Relaxed structures from a DFT study of an O vacancy holding one H in amorphous In-Nb oxide (In:Nb = 5:1)

They can include metastable forms and reference structures, such as a clean host or a free molecule. Learned potentials proposed many of the starting structures, and made any amorphous part.

A periodic cell (HIn50Nb10O99, charge +1), relaxed in HSE06:
160
Lattice="12.9626 0 0 0 12.9626 0 0 0 12.9626" pbc="T T T"
O 2.806 1.992 0.138
O 10.344 3.565 0.092
O 8.486 11.037 0.073
In 4.564 3.482 0.249
O 5.509 7.519 0.385
O 7.143 5.553 0.542
O 3.388 9.696 0.534
In 4.657 11.551 0.562
In 2.258 5.818 0.726
O 0.63 4.233 0.847
In 8.886 4.574 1.15
In 9.373 9.39 1.124
Nb 9.464 12.552 1.073
O 12.95 9.845 1.177
In 1.701 10.969 1.331
In 12.785 7.781 1.663
O 10.586 0.785 1.872
O 3.473 4.487 1.895
In 7.056 7.354 1.886
O 5.202 1.986 1.999
O 10.166 11.091 2.102
O 3.282 12.375 2.058
In 3.069 1.513 2.193
O 7.926 3.004 2.176
O 11.857 5.804 2.219
O 1.711 7.116 2.247
O 10.759 8.38 2.323
O 5.539 10.808 2.309
O 7.855 12.452 2.372
O 7.772 9.277 2.546
O 0.158 12.036 2.808
O 1.174 2.068 2.878
In 0.115 4.188 2.858
O 8.599 5.941 2.86
In 12.323 0.975 3.009
In 11.849 10.27 2.958
Nb 6.496 2.526 3.184
O 2.118 10.241 3.347
Nb 7.222 10.994 3.261
O 11.59 2.852 3.411
In 10.49 6.704 3.571
O 5.765 4.147 3.847
O 6.252 7.123 3.772
In 4.024 11.005 3.787
O 12.924 8.619 3.89
In 3.624 4.636 4.025
In 2.093 8.158 4.04
O 3.603 2.203 4.223
O 1.444 4.47 4.407
O 6.456 1.149 4.503
O 3.594 6.677 4.503
In 7.317 5.281 4.713
O 4.039 9.108 4.727
O 5.902 11.453 4.695
In 1.117 11.757 4.668
In 10.166 3.24 4.756
O 8.333 10.82 4.837
O 8.122 3.227 4.915
O 10.899 5.14 4.908
O 11.175 10.806 4.957
O 9.507 0.311 5.118
O 0.17 0.72 5.071
In 1.703 2.282 5.058
Nb 5.168 7.687 5.194
O 3.082 12.258 5.256
O 10.54 7.827 5.428
In 4.614 0.838 5.631
O 6.619 8.887 5.931
In 12.356 8.887 5.896
Nb 9.81 11.635 5.892
In 7.939 1.378 6.091
O 5.667 6.082 6.107
O 1.292 7.579 6.139
O 8.43 6.14 6.164
O 0.642 10.591 6.235
In 8.591 8.282 6.259
O 3.247 4.508 6.361
In 1.3 5.299 6.416
O 10.528 2.39 6.601
In 6.566 10.898 6.635
O 5.847 2.089 6.843
O 0.81 3.035 6.766
In 10.565 5.969 6.78
O 2.994 1.324 6.929
In 12.317 1.411 6.908
O 9.22 10.099 7.159
O 8.009 12.423 7.236
O 4.99 12.274 7.287
O 12.497 5.694 7.422
O 4.126 8.397 7.388
O 10.896 12.401 7.426
In 2.772 12.297 7.609
In 4.702 5.223 7.683
In 2.046 8.517 7.852
O 0.706 0.177 7.978
O 9.538 7.438 8.012
O 12.101 9.241 7.984
O 8.084 2.137 8.08
In 2.49 2.819 8.248
In 12.708 11.234 8.169
O 6.671 7.47 8.434
Nb 6.227 2.682 8.518
O 6.755 4.503 8.453
O 1.95 10.511 8.495
In 9.969 2.741 8.629
O 9.99 4.785 8.565
In 8.187 5.982 8.691
O 5.978 10.146 8.715
O 4.448 3.392 8.796
O 1.763 4.664 8.84
O 12.086 2.481 8.905
In 10.195 9.185 8.866
Nb 5.222 8.365 8.967
In 12.604 4.561 9.105
In 9.23 12.472 9.07
O 4.231 6.55 9.16
In 5.547 12.144 9.329
O 1.46 7.35 9.486
O 10.49 11.001 9.833
O 3.528 12.402 9.765
O 6.078 1.355 9.887
In 0.15 0.985 10.001
O 9.78 1.268 10.148
O 0.112 11.932 10.246
O 2.021 1.951 10.267
In 2.732 5.864 10.349
O 7.443 12.024 10.337
O 11.16 7.39 10.368
O 8.743 8.865 10.44
O 3.722 9.223 10.447
In 2.113 10.765 10.607
O 8.285 6.296 10.841
O 5.843 7.978 10.931
In 0.179 7.746 10.999
O 12.789 4.622 11.103
O 5.724 5.231 11.113
O 0.458 9.693 11.34
H 5.627 4.304 11.434
In 3.275 0.695 11.505
In 7.506 10.135 11.467
Nb 9.783 7.591 11.593
In 11.712 10.889 11.589
In 7.025 0.736 11.665
O 12.609 1.739 11.875
Nb 6.736 6.563 11.931
O 2.743 4.587 11.963
In 10.562 1.664 12.143
In 1.214 3.141 12.071
O 3.014 7.217 12.142
Nb 4.267 8.632 12.248
O 5.605 10.248 12.192
O 5.166 0.188 12.307
O 10.66 9.098 12.395
O 2.439 11.892 12.377
O 10.803 12.448 12.574
O 0.187 6.812 12.805
O 8.584 1.018 12.875
In 11.841 5.099 12.93
O 10.055 6.262 12.909
O 8.079 8.063 12.892
